DFT results

amorphous In-Zn oxide (In:Zn = 1:1), In atom (bonded to 5 O and 1 H; to 6 O without the defect; 2.44 Å from the defect) at an O vacancy holding one H (charge +1; as H on metal; the missing O was bonded to 3 In and 1 Zn; nearest metals In at 2.0 Å, In at 2.3 Å, In at 2.5 Å, Zn at 2.6 Å and Zn at 2.6 Å) by DFT-r2SCAN (remark: not checked against measurements; a learned potential made the glass; without the cell's charged background, about 0.2 eV higher per unit of positive charge; with the core hole its sign may differ) => In 1s binding energy shift in the initial-state approximation, relative to the In mean in the pristine film 0.52 eV, In 1s BE shift (initial state only, same atom, defective minus pristine) 0.50 eV
amorphous 10:1:1 indium-gallium-zinc oxide, In atom (bonded to 4 O; to 5 O without the defect; 2.33 Å from the defect) at an O vacancy holding two H (charge +2; as one H on metal and a hydroxyl; the missing O was bonded to 3 In; nearest metals In at 1.8 Å, In at 2.3 Å, In at 2.3 Å, In at 3.2 Å and In at 3.6 Å) by DFT-r2SCAN (remark: not checked against measurements; a learned potential made the glass; without the cell's charged background, about 0.2 eV higher per unit of positive charge; with the core hole its sign may differ) => In 1s binding energy shift in the initial-state approximation, relative to the In mean in the pristine film 0.52 eV, In 1s BE shift (initial state only, same atom, defective minus pristine) 0.70 eV
amorphous 4:1:1 indium-gallium-zinc oxide, In atom (bonded to 5 O; to 6 O without the defect; 2.53 Å from the defect) at an O vacancy (charge +2; the missing O was bonded to 2 In, 1 Ga and 1 Zn; nearest metals Ga at 2.3 Å, In at 2.3 Å, In at 2.5 Å, Zn at 2.7 Å and In at 3.6 Å) by DFT-r2SCAN (remark: not checked against measurements; a learned potential made the glass; includes a lasting rearrangement of the glass; without the cell's charged background, about 0.2 eV higher per unit of positive charge; with the core hole its sign may differ) => In 1s binding energy shift in the initial-state approximation, relative to the In mean in the pristine film 0.05 eV, In 1s BE shift (initial state only, same atom, defective minus pristine) 0.20 eV
amorphous InGaZnO4 (cooled at 270 K/ps), In atom (bonded to 6 O; 2.79 Å from the defect) at interstitial H (charge +1; as a hydroxyl; nearest metals Ga at 2.5 Å, Ga at 2.6 Å, Ga at 2.7 Å, In at 2.8 Å and Zn at 2.8 Å) by DFT-r2SCAN (remark: not checked against measurements; a learned potential made the glass; without the cell's charged background, about 0.2 eV higher per unit of positive charge; with the core hole its sign may differ) => In 1s binding energy shift in the initial-state approximation, relative to the In mean in the pristine film -0.06 eV, In 1s BE shift (initial state only, same atom, defective minus pristine) 0.18 eV
amorphous 3:1:1 indium-gallium-zinc oxide, In atom (bonded to 5 O; 2.63 Å from the defect) at an O vacancy (charge +2; the missing O was bonded to 2 In and 1 Zn; nearest metals In at 2.6 Å, In at 2.6 Å, Zn at 2.9 Å, Ga at 3.1 Å and In at 3.5 Å) by DFT-r2SCAN (remark: not checked against measurements; a learned potential made the glass; includes a lasting rearrangement of the glass; without the cell's charged background, about 0.2 eV higher per unit of positive charge; with the core hole its sign may differ) => In 1s binding energy shift in the initial-state approximation, relative to the In mean in the pristine film -0.12 eV, In 1s BE shift (initial state only, same atom, defective minus pristine) 0.26 eV
amorphous 2:2:1 indium-gallium-zinc oxide, In atom (bonded to 6 O; 3.39 Å from the defect) at interstitial H (charge -1; as H on metal; nearest metals In at 1.9 Å, In at 2.0 Å, Ga at 2.8 Å, Ga at 3.0 Å and In at 3.3 Å) by DFT-r2SCAN (remark: not checked against measurements; a learned potential made the glass; usually not the lowest form at this charge; without the cell's charged background, about 0.2 eV higher per unit of positive charge; with the core hole its sign may differ) => In 1s binding energy shift in the initial-state approximation, relative to the In mean in the pristine film 0.06 eV, In 1s BE shift (initial state only, same atom, defective minus pristine) -0.09 eV
amorphous In-Zn oxide (In:Zn = 1:2), In atom (bonded to 5 O; to 6 O without the defect; 2.88 Å from the defect) at an O vacancy holding one H (charge +1; as H on metal; the missing O was bonded to 4 In; nearest metals In at 1.9 Å, In at 2.2 Å, In at 2.5 Å, Zn at 2.9 Å and In at 2.9 Å) by DFT-r2SCAN (remark: not checked against measurements; a learned potential made the glass; without the cell's charged background, about 0.2 eV higher per unit of positive charge; with the core hole its sign may differ) => In 1s binding energy shift in the initial-state approximation, relative to the In mean in the pristine film 0.03 eV, In 1s BE shift (initial state only, same atom, defective minus pristine) -0.12 eV
non-crystalline In-Ga oxide of metal composition In:Ga = 1:2, In atom (with a share of the trapped electrons; neighbours O at 2.21, 2.32 and 2.37 Å; H at 2.26 Å; nearest metal Ga at 3.14 Å; 2.02 Å from the defect) at an O vacancy holding one H (charge -1; as H on metal; the missing O was bonded to 1 In and 3 Ga; nearest metals In at 2.0 Å, Ga at 2.1 Å, Ga at 2.2 Å, Ga at 2.4 Å and Ga at 3.2 Å) by DFT-r2SCAN (remark: not checked against measurements; a learned potential made the glass; metals trap two of the electrons, and in HSE06 such forms are almost never as stable as charge +1; without the cell's charged background, about 0.2 eV higher per unit of positive charge; with the core hole its sign may differ) => In 1s binding energy shift in the initial-state approximation, relative to the In mean in the pristine film 0.16 eV, In 1s BE shift (initial state only, same atom, defective minus pristine) -0.17 eV
amorphous 4:2:3 indium-gallium-zinc oxide, In atom (bonded to 6 O; 3.81 Å from the defect) at an O vacancy (charge 0; the missing O was bonded to 2 In and 2 Ga; nearest metals Ga at 1.5 Å, Ga at 1.9 Å, In at 2.4 Å, In at 2.5 Å and Zn at 3.5 Å) by DFT-r2SCAN (remark: not checked against measurements; a learned potential made the glass; it may ionize in a larger cell; with the core hole its sign may differ) => In 1s binding energy shift in the initial-state approximation, relative to the In mean in the pristine film 0.20 eV, In 1s BE shift (initial state only, same atom, defective minus pristine) 0.18 eV
non-crystalline In-Ga oxide of metal composition In:Ga = 3:1, In atom (bonded to 5 O and 1 H; to 5 O without the defect; 2.07 Å from the defect) at interstitial H (charge -1; as H on metal; nearest metals In at 1.8 Å, In at 2.1 Å, In at 3.1 Å, In at 3.5 Å and In at 3.7 Å) by DFT-r2SCAN (remark: not checked against measurements; a learned potential made the glass; usually not the lowest form at this charge; without the cell's charged background, about 0.2 eV higher per unit of positive charge; with the core hole its sign may differ) => In 1s binding energy shift in the initial-state approximation, relative to the In mean in the pristine film -0.54 eV, In 1s BE shift (initial state only, same atom, defective minus pristine) -0.24 eV
amorphous 2:1:1 indium-gallium-zinc oxide, In atom (bonded to 6 O; 3.37 Å from the defect) at an O vacancy holding two H (charge 0; as two H on metals; the missing O was bonded to 2 In and 2 Zn; nearest metals Zn at 2.0 Å, In at 2.1 Å, In at 2.2 Å, Zn at 2.5 Å and Zn at 3.4 Å) by DFT-r2SCAN (remark: not checked against measurements; a learned potential made the glass; with the core hole its sign may differ) => In 1s binding energy shift in the initial-state approximation, relative to the In mean in the pristine film -0.30 eV, In 1s BE shift (initial state only, same atom, defective minus pristine) 0.12 eV
amorphous 1:3:6 indium-gallium-zinc oxide, In atom (bonded to 6 O; to 5 O without the defect; 3.95 Å from the defect) at an O vacancy holding one H (charge -1; as H on metal; the missing O was bonded to 1 In and 2 Zn; nearest metals Zn at 1.8 Å, In at 2.1 Å, Zn at 2.8 Å, Zn at 2.8 Å and Zn at 3.0 Å) by DFT-r2SCAN (remark: not checked against measurements; a learned potential made the glass; it may ionize in a larger cell; metals trap two of the electrons, and in HSE06 such forms are almost never as stable as charge +1; without the cell's charged background, about 0.2 eV higher per unit of positive charge; with the core hole its sign may differ) => In 1s binding energy shift in the initial-state approximation, relative to the In mean in the pristine film -0.15 eV, In 1s BE shift (initial state only, same atom, defective minus pristine) 0.15 eV
amorphous 1:1:2 indium-gallium-zinc oxide, In atom (bonded to 6 O; 3.76 Å from the defect) at interstitial H (charge -1; as H on metal; nearest metals In at 1.8 Å, In at 1.9 Å, Zn at 2.2 Å, Zn at 2.9 Å and Zn at 3.2 Å) by DFT-r2SCAN (remark: not checked against measurements; a learned potential made the glass; usually not the lowest form at this charge; includes a lasting rearrangement of the glass; without the cell's charged background, about 0.2 eV higher per unit of positive charge; with the core hole its sign may differ) => In 1s binding energy shift in the initial-state approximation, relative to the In mean in the pristine film 0.02 eV, In 1s BE shift (initial state only, same atom, defective minus pristine) 0.06 eV
amorphous In-Ga-Zn oxide (In:Ga:Zn = 5:1:6), In atom (bonded to 5 O; 3.59 Å from the defect) at an O vacancy holding one H (charge -1; as H on metal; the missing O was bonded to 1 In and 3 Zn; nearest metals Zn at 1.6 Å, Zn at 1.8 Å, In at 2.0 Å, Zn at 2.2 Å and Zn at 3.1 Å) by DFT-r2SCAN (remark: not checked against measurements; a learned potential made the glass; it may ionize in a larger cell; metals trap two of the electrons, and in HSE06 such forms are almost never as stable as charge +1; without the cell's charged background, about 0.2 eV higher per unit of positive charge; with the core hole its sign may differ) => In 1s binding energy shift in the initial-state approximation, relative to the In mean in the pristine film 0.39 eV, In 1s BE shift (initial state only, same atom, defective minus pristine) 0.10 eV
In2O3 with an amorphous structure, In atom (bonded to 5 O; to 6 O without the defect; 3.88 Å from the defect) at an O vacancy (charge +2; the missing O was bonded to 4 In; nearest metals In at 2.1 Å, In at 2.2 Å, In at 2.3 Å, In at 2.7 Å and In at 3.5 Å) by DFT-r2SCAN (remark: not checked against measurements; a learned potential made the glass; the structure isn't a minimum in HSE06; includes a lasting rearrangement of the glass; without the cell's charged background, about 0.2 eV higher per unit of positive charge; with the core hole its sign may differ) => In 1s binding energy shift in the initial-state approximation, relative to the In mean in the pristine film -0.11 eV, In 1s BE shift (initial state only, same atom, defective minus pristine) 0.00 eV
amorphous 5:1:3 indium-gallium-zinc oxide, In atom (bonded to 5 O; 3.54 Å from the defect) at interstitial H (charge -1; as a hydroxyl; nearest metals Zn at 2.4 Å, Zn at 2.5 Å, In at 2.5 Å, In at 2.9 Å and In at 3.3 Å) by DFT-r2SCAN (remark: not checked against measurements; a learned potential made the glass; it may ionize in a larger cell; metals trap two of the electrons, and in HSE06 such forms are almost never as stable as charge +1; includes a lasting rearrangement of the glass; without the cell's charged background, about 0.2 eV higher per unit of positive charge; with the core hole its sign may differ) => In 1s binding energy shift in the initial-state approximation, relative to the In mean in the pristine film 0.18 eV, In 1s BE shift (initial state only, same atom, defective minus pristine) -0.01 eV